DD-PBE0 on HSE06 geometries gives the Mg–Zr complex (MgAl–ZrAl) in alpha-Al2O3 (charge +1, spin 1/2, about C1 symmetry, nucleus: Al with 6 O at 1.85 to 1.95 Å, 3.28 Å from the atom with the most spin) (remark: the sign means little, as η is near 1) a ²⁷Al C_Q of 1.97 MHz.

PBEsol on HSE06 geometries gives the C–Zr complex (CN–ZrAl) in 2H-AlN (charge +1, spin 1/2, about C3v symmetry, nucleus: Al with 3 N at 1.87 to 1.89 Å and 1 C at 1.97 Å, 1.97 Å from the atom with the most spin, mean of 3 alike) a ²⁷Al C_Q of 2.81 MHz and a spin density integrated over the atom's Voronoi cell of 0.007 electrons.